Computed values

Mg6VFeO8 in P4/mmm, neutral Mg-site vacancy (v_Mg) (site 1 of 3), 32-atom supercell, referenced to the pure elements
functional: r²SCAN
remark: doubtful: the run may have ended in a false, metastable or unconverged electronic or spin state
defect formation energy: 2.40 eV

Nb2TiC3 in C2/m, (010) surface, slab thickness = 4.7 Å
functional: WC
calculated band gap: 0.00 eV

Pd5Se4 in P21/c, (010) surface, 4.6 Å film
functional: GGA-PBEsol
mean distance to the nearest neighbour: 2.407 Å
distance between the film's outermost nuclei: 3.865 Å
shortest distance between two atoms: 2.395 Å

orthorhombic FeSi2, Br on the Fe site (Br_Fe) (site 1 of 2), 4.17% Br doping
functional: r²SCAN
lattice constant a: 9.977 Å
lattice constant b: 7.741 Å
lattice constant c: 7.803 Å
mean distance from the doped site to its 8 nearest neighbours: 2.575 Å
change in volume per atom: 2.768 %

Ag14GaSn in Amm2, neutral Ag-site vacancy (V_Ag) (site 6 of 7), 32-atom supercell, referenced to the pure elements
functional: r2SCAN+SOC
remark: doubtful: it includes the strain energy of another functional's geometry
defect formation energy: 0.35 eV

CoAuSn4 in R-3m
functional: GGA-PBEsol
elastic constant C33: 115.0 GPa
elastic constant C44: 29.77 GPa
Poisson's ratio (Hill average): 0.370
longitudinal speed of sound in a polycrystal: 3.663 km/s
transverse speed of sound in a polycrystal: 1.663 km/s
elastic Debye temperature: 199.8 K

Cd4GeSe6 in Cc, Sb on the Se site (Sb_Se) (site 1 of 6), site fraction 1/24
functional: LDA
remark: doubtful
net spin moment of the cell: 0.273 μB
largest spin moment on one atom: 0.054 μB

In3GaAl4As8 in Pm, neutral In antisite on the Al site (In_Al) (site 2 of 4), 32-atom supercell, referenced to the pure elements
functional: PBEsol+D3(BJ)
remark: doubtful: it includes the strain energy of another functional's geometry
defect formation energy: 0.34 eV

TaMoS2Se2 in Pmc2_1, neutral Ta antisite on the Mo site (Ta_Mo), 24-atom supercell
functional: HSE06+D3(BJ)
density of states within about 0.4 eV of the Fermi level: 0.351 states/eV per atom

WMo2AlN4 in P3m1, neutral Mo-site vacancy (V_Mo) (site 1 of 2), 32-atom supercell, referenced to the pure elements
functional: GGA-PBEsol
defect formation energy: 1.58 eV

face-centered cubic Zr, (110) surface, slab thickness = 11.0 Å
functional: r²SCAN
surface energy: 1.74 J/m2
measured: Zr (α (hcp), P63/mmc): mean surface energy = 1.9 J/m²

InGeTe3 in P2_1/m, (010) surface, slab thickness = 8.5 Å
functional: r²SCAN
density of states within about 0.2 eV of the Fermi level: 0.350 states/eV per atom